| crystal | symmetry | case | functional | calculated energy gap [eV] |
|---|---|---|---|---|
| Y2CuO4 | I4/mmm | at 8 GPa | DFT-PBEsol | 0.00 |
| La2PtAu | #38 | [010], [100] shear strain component = +2.4% | DFT-PBEsol | 0.00 |
| HfZr5N6 | C2/m | +0.75% biaxial strain in the (010) plane | DFT-r2SCAN | 0.00 |
| ordered AlP0.75As0.25 | #6 | -0.75% biaxial strain parallel to (100) | HSE06@PBE | 2.07 |